First-principles data

Compound & Space group & Theory & Plasma frequency along a [eV] & Plasma frequency along b [eV] & Plasma frequency along c [eV] & Highest plasma frequency of any direction [eV] \\
\hline
tetragonal Rh₂CuSb & I4/mmm, No. 139 & r2SCAN+rVV10 & 5.15 & 5.15 & 7.40 & 7.40 \\
Li2RhCu & Pmmm & r2SCAN+rVV10 & 5.96 & 2.85 & 7.06 & 7.06 \\